Crystal & Space group & Method & Result \\
\hline
Ca2ScPd5Zn2 & P4/mbm & r2SCAN meta-GGA & V_zz at the Ca nucleus -0.97 ×10²¹ V/m²; Ca quadrupolar asymmetry parameter η_Q 0.56; abs(C_Q) for Ca 0.955 MHz; frequency of the uppermost Ca NQR line 0.198 MHz; V_zz at the Sc nucleus -2.67 ×10²¹ V/m²; Sc quadrupolar asymmetry parameter η_Q 0.00 \\
Mg2VF6 & P42/mnm, tetragonal & r2SCAN+U & V_zz at the Mg nucleus 0.64 ×10²¹ V/m²; Mg quadrupolar asymmetry parameter η_Q 0.45; abs(C_Q) for Mg 3.07 MHz; frequency of the uppermost Mg NQR line 0.889 MHz; V_zz at the V nucleus 1.36 ×10²¹ V/m²; V quadrupolar asymmetry parameter η_Q 0.93 \\